formula & case & functional & remark & specific resistance added to the clean boundary's [fΩ m²] & specific resistance [fΩ m²] & mean electron reflection probability [%] & Landauer conductance per area [×10¹⁵ S/m²] \\
\hline
C solute at the Σ9 (114)[1-10] STGB in bcc Mo & interstitial, 2.37 solute atoms/nm² & r2SCAN + Landauer transport & this method missed its lab check on pure metals' clean boundaries & 0.084 & 0.975 & 54.5 & 0.5591 \\